Computed values

According to DFT (LDA), a perovskite cell of 8 SrTiO3 units with 4 of its strontium atoms replaced by calcium (one quasi-random cell, (001) film at +1% biaxial strain, space group Pm) (remark: not checked against measurements; for one orientation of the dopants) has a mean in-plane stress σ∥ (tension positive) of 2.0 GPa.